Computed values

LaYPt2 (space group Amm2, no. 38) by optB86b-vdW (remark: doubtful: it includes the strain energy of another functional's geometry) → formation energy -1.22 eV per atom
Cd7S2Te5 (space group R3m, no. 160) by DFT-r2SCAN → formation energy -0.60 eV per atom
V2Pt3Zn (space group P4/mmm) by r2SCAN+rVV10 → formation energy -0.62 eV per atom
LiNbRhTl (space group F-43m, no. 216) by DFT-PBEsol → formation energy -0.19 eV per atom
Y3ScS4 (space group Pm-3m, no. 221) by DFT-PBEsol → formation energy -2.08 eV per atom
MgBiSbF12 (space group P1) by HSE06+D3(BJ) → formation energy -2.42 eV per atom
Ga2Al2N3P (space group Cmm2, no. 35) by MACE-MPA-0 (machine-learned potential) → formation energy -0.65 eV per atom
PtCuS2 (space group Pmna) by r2SCAN+SOC → formation energy -0.39 eV per atom